Simulation summary

compound & theory & interfacial work of separation [J/m²] & minimum interfacial distance [Å] & Φ(ScS) − Φ(ScPt$_{3}$) [eV] \\
\hline
ScS (100) [Fm$\bar{3}$m] on ScPt$_{3}$ (100) [Pm$\bar{3}$m] & r2SCAN+rVV10 & 2.73 & 2.48 & -2.45 \\